Computed values

We ran r2SCAN on LaNaO6Ti2 [P4/mmm] (under an applied pressure of 5 GPa) and found that its change in volume is -2.394 %.
When GaHf2O6Rb [P4/mmm] (under an applied pressure of 2.5 GPa) is calculated with r2SCAN, the change in volume is -1.503 %.
We ran r2SCAN on As2Ga2In5Sb5 [R3m] (under an applied pressure of 3 GPa) and found that its change in volume is -5.255 %.
When In3Mg2MnS8 [R-3m] (under an applied pressure of 0.5 GPa) is calculated with r2SCAN, the change in volume is -0.656 %.
When O3Sb2 [P63mc] (under an applied pressure of 12 GPa) is calculated with HSE06, the change in volume is -8.546 %.
When Cd6BeS3Te4 [R3m] (at 8 GPa) is calculated with HSE06, the change in volume is -11.78 %.
We ran r2SCAN on C2Ge5Si6Sn [R3m] (under an applied pressure of 4.5 GPa) and found that its change in volume is -4.263 %.
When AlB2Ga2N5 [R3m] (under an applied pressure of 6 GPa) is calculated with r2SCAN, the change in volume is -2.396 %.
When Mo4NiRu [P3m1] (under an applied pressure of 2.5 GPa) is calculated with r2SCAN, the change in volume is -0.945 %.
When B3Ta3W [R3m] (under an applied pressure of 6 GPa) is calculated with r2SCAN, the change in volume is -2.304 %.
When O6PbSrTi2 [P4/mmm] (under an applied pressure of 2 GPa) is calculated with r2SCAN, the change in volume is -1.020 %.
When CaLaNi8Sr2 [R3m] (under an applied pressure of 8 GPa) is calculated with r2SCAN, the change in volume is -7.032 %.